Formula & Symmetry & Case & Theory & Density of states within about 0.2 eV of the Fermi level [states/eV per atom] \\
\hline
Co4HfZrSi4 & C2/m & +1.8% shear strain between [001] and [010] & GGA-PBEsol & 0.545 \\